RbCdBiI$_6$ in P312, No. 149, pressurized to 3 GPa by HSE06 -> theoretical minimum vertical band gap 3.372 eV
H in Pa$\bar{3}$, No. 205, pressurized to 3 GPa by vdW-DF -> minimum optical phonon frequency ω$_{min}$ at the Γ point (imaginary modes negative) 66.95 cm-1
CaPdAlSi$_2$ in I$\bar{4}$m2, No. 119, biaxially strained by +3.6% in the (100) plane, cell otherwise fixed by MS0 -> density of states N(E) averaged over approximately E$_F$ ± 0.2 eV 0.217 states/eV per atom, elastic strain energy 33.58 meV atom⁻¹, direction-averaged in-plane stress σ$_{ip}$ (positive for tension) 7.765 GPa
BaZnIn in C2/m by BEEF-vdW -> V/N 31.2 Å³ per atom
LiRh$_2$In in Fm$\bar{3}$m, No. 225 by PBEsol -> density of states N(E) averaged over approximately E$_F$ ± 0.2 eV 0.852 states/eV per atom, average Fermi velocity 4.493 10⁵ m/s
ZrAgPdAu in Pmmm, No. 47 by r2SCAN -> formation energy -0.30 eV atom⁻¹
BiSbSTeSe in Cm, No. 8, ε$_{biax}$ = -1% in the (100) plane by PET-OMat-S+D3(BJ) (machine-learned potential) -> minimum optical phonon frequency ω$_{min}$ at the Γ point (imaginary modes negative) 40.52 cm-1
B$_2$AsP in P$\bar{4}$m2, No. 115 by HISS -> V/N 12.4 Å³ per atom
La$_4$AlPt$_3$Ge$_4$ in C2, No. 5 by PET-OMAD-S (machine-learned potential) -> shear modulus (VRH average) 34.75 GPa, aggregate Young's modulus Y (VRH) 92.65 GPa, max. Γ phonon freq. (computed cell) 351.3 cm-1, energy of mixing ΔE$_{mix}$ (reference states: LaAlGe and LaPtGe, both in space group I41md) -19.98 meV atom⁻¹, Poisson's ratio ν$_H$ in the Hill approximation 0.333, polycrystalline longitudinal sound velocity 3.945 km/s
ordered ZnSe$_{0.25}$Te$_{0.75}$ in R3m, No. 160 by PET-OMat-S (machine-learned potential) -> V/N 28.1 Å³ per atom
MnCoSe$_2$ in P$\bar{4}$m2, No. 115 by HSE06 (remark: doubtful) -> maximum site-projected spin moment 4.093 Bohr magnetons
BaZrN$_2$ in P4/nmm, No. 129 by r2SCAN -> V/N 18.3 Å³ per atom
B$_3$N$_2$P in I$\bar{4}$m2, No. 119, uniaxial [100] strain of +3% by AM05 -> elastic strain energy 11.37 meV atom⁻¹, uniaxial tensile stress (negative in compression) 15.70 GPa
Al$_5$N$_2$P$_2$As in R3m, No. 160 by r2SCAN+rVV10 -> formation energy -0.70 eV atom⁻¹
AgAcPH in P4/nmm by SevenNet-0 (machine-learned potential) -> minimum optical phonon frequency ω$_{min}$ at the Γ point (imaginary modes negative) 56.57 cm-1
ordered HgS$_{0.4}$Se$_{0.6}$ in R3m, No. 160 by PBEsol -> elastic stiffness c44 12.72 GPa, Poisson's ratio ν$_H$ in the Hill approximation 0.376, polycrystalline longitudinal sound velocity 3.063 km/s, isotropic aggregate V$_S$ 1.366 km/s, Debye temperature from elastic constants 152.2 K